formula  case  theory  remark  result
gaseous GeMe  name: methylgermanium  binary-encounter-Bethe (BEB) theory on Hartree-Fock orbitals with an ωB97M-V threshold  this method missed its lab check  maximum of the total ionization cross section σ_ion(E) for electron collisions 7.52 Å²
gaseous MoCl5  name: molybdenum pentachloride  binary-encounter-Bethe (BEB) theory on G0W0 levels//ωB97X-D3(BJ)  not checked against measurements  maximum of the total ionization cross section σ_ion(E) for electron collisions 21.9 Å²; E(σ_max) for electron-impact ionization 69 eV